First-principles data

crystal, system, method, remark, O 1s XPS binding energy shift (initial-state approximation) referenced to the mean of all O sites in the defect-free film [eV], initial-state chemical shift of the O 1s XPS binding energy from the same atom's defect-free value [eV]
InGaZnO4 in the amorphous state, "O atom (bonded to 1 Ga and 2 Zn; to 1 In, 1 Ga and 2 Zn without the defect; 2.96 Å from the defect) at an O vacancy holding one H (charge +1; as H on metal; the missing O was bonded to 1 Ga and 2 Zn; nearest metals Ga at 1.7 Å, Zn at 2.2 Å, Zn at 2.3 Å, Ga at 3.2 Å and Ga at 3.4 Å)", DFT (r2SCAN), "not checked against measurements; a learned potential made the glass; without the cell's charged background, about 0.2 eV higher per unit of positive charge; with the core hole its sign may differ", 0.02, -0.04